DFT results

r2SCAN predicts that the La3RuSn(010) surface (P21/m) (3.6 Å film) (remark: doubtful: it includes the strain energy of another functional's geometry) has a γ_surf of 0.94 J/m².
optB86b-vdW gives Ti2NbPd (P4/mmm) (remark: doubtful: it includes the strain energy of another functional's geometry) a ΔE_f of -0.34 eV per atom.